formula & space group & system & theory & remark & E$_{f}$ [eV] \\
\hline
tetragonal Hf$_{3}$Au$_{5}$ & P4/mmm, No. 123 & neutral Au vacancy (site 2 of 3), 32-atom cell, Au-rich & r2SCAN+SOC & doubtful: it includes the strain energy of another functional's geometry & 1.62 \\
Ti10CuSb5 & C2 & neutral Cu-on-Ti antisite (6-fold site), 32-atom cell, from the pure elements & r2SCAN+SOC & doubtful: it includes the strain energy of another functional's geometry & 1.47 \\
trigonal HfZr$_{3}$S$_{4}$Se$_{4}$ & P3m1, No. 156 & neutral S vacancy (next to 1 Hf and 2 Zr), 36-atom cell, from the pure elements & N12 & doubtful: it includes the strain energy of another functional's geometry & 2.78 \\
trigonal PtSeTe & P3m1, No. 156 & neutral Se vacancy (site 4 of 4), 36-atom cell, from the pure elements & rVV10 & - & 1.68 \\
monoclinic CaMg$_{8}$Rh$_{4}$ & C2/m, No. 12 & neutral Mg-on-Rh antisite, 26-atom cell, from the pure elements & HSE06 & doubtful: it includes the strain energy of another functional's geometry & 1.32 \\
cubic Ti$_{3}$Cu & Pm$\bar{3}$n, No. 223 & neutral Ti vacancy, 32-atom cell, Ti-rich & r²SCAN & - & 2.30 \\
cubic LiTcF$_{6}$ & Fm$\bar{3}$m, No. 225 & neutral H at an interstitial site, 32-atom cell, from the pure elements & BLYP & doubtful: it includes the strain energy of another functional's geometry & 3.07 \\
monoclinic InAl$_{2}$Sb$_{3}$ & Pm, No. 6 & neutral In vacancy (site 1 of 2), 24-atom cell, from the pure elements & PBEsol & - & 2.24 \\
tetragonal Nb$_{3}$Mo$_{9}$Al$_{4}$ & P$\bar{4}$m2, No. 115 & neutral Mo vacancy (site 3 of 3), 32-atom cell, from the pure elements & PET-MAD-S 1.6 (machine-learned potential) & - & 2.93 \\
orthorhombic Sc$_{3}$HfCo$_{4}$ & Pmmm, No. 47 & neutral Sc-on-Hf antisite, 32-atom cell, from the pure elements & r²SCAN & - & 0.36 \\
rhombohedral zinc tin trioxide & R32, No. 155 & neutral interstitial Sn, 40-atom cell, from the pure elements & PBEsol & - & 5.11 \\
tetragonal AgCu$_{2}$SbTe$_{4}$ & I$\bar{4}$2m, No. 121 & neutral Ag vacancy, 40-atom cell, from the pure elements & PBEsol & - & 0.39 \\
ScAg2Sb & P4/mmm & neutral Sb vacancy, 32-atom cell, from the pure elements & r2SCAN+SOC & doubtful: it includes the strain energy of another functional's geometry & 2.48 \\
trigonal Cd$_{4}$Hg$_{2}$S$_{5}$Se & P3m1, No. 156 & neutral Cd vacancy (site 4 of 4), 36-atom cell, from the pure elements & PET-OMat-S (machine-learned potential) & - & 3.54 \\
monoclinic Ba$_{3}$Pt$_{7}$Sn$_{2}$ & C2/m, No. 12 & neutral Ba vacancy (20-fold site), 36-atom cell, from the pure elements & PBEsol & - & 1.76 \\
orthorhombic GeSi$_{3}$ & Pmmn, No. 59 & neutral Si-on-Ge antisite, 32-atom cell, Si-rich & PBEsol & - & 0.01 \\